GaCo4Ti2Ge (R-3m, no. 166) | r²SCAN | average QTAIM atomic volume of Ti 9.1 Å³ | average QTAIM atomic volume of Co 13.0 Å³ | average QTAIM atomic volume of Ga 12.9 Å³ | average QTAIM atomic volume of Ge 14.6 Å³